First-principles data

Compound & Space group & System & Theory & Remark & Result \\
\hline
Ru2WNbTa2 & Cmmm & (1 0 0)-oriented surface, 8.9 Å slab & PBEsol & - & E_vac − EF 4.68 eV \\
Cu2BeI4 & I-42m & neutral native iodine interstitial (I_i), 35-atom supercell, referenced to the pure elements & r2SCAN+D3(BJ) & doubtful: it includes the strain energy of another functional's geometry & defect formation energy 1.83 eV \\